According to PET-OMat-S (machine-learned potential), Sr8Te3SeH8 (space group C2/m, #12) has an energy of formation of -1.05 eV/atom.
According to MACE-MPA-0 (machine-learned potential), La2RhNiB2N2 (space group P-4m2, #115) has an energy of formation of -1.11 eV/atom.
At the MS2 level, ordered La2Cu3Zn0.5Cd0.5Sn4 (space group I-42m, #121) shows an energy of formation of -0.54 eV/atom.
According to BEEF-vdW, InGa5Sb3BiAs2 (space group Pm, #6) (remark: doubtful: it includes the strain energy of another functional's geometry) has an energy of formation of -0.13 eV/atom.
According to HSE, NbVO5 (niobium vanadium oxide) (space group P-1, #2) has an energy of formation of -2.57 eV/atom.
At the LDA level, ordered Sc0.5In0.25Al0.25N (space group P4/mmm, #123) (remark: doubtful: it includes the strain energy of another functional's geometry) shows an energy of formation of -1.49 eV/atom.
According to LDA, NaCu3ZrSe2S2 (space group Cmm2, #35) has an energy of formation of -0.78 eV/atom.
According to optB88-vdW, K2PdHg2Cl8 (potassium palladium mercury chloride) (space group C2/m, #12) (remark: doubtful: it includes the strain energy of another functional's geometry) has an energy of formation of -1.20 eV/atom.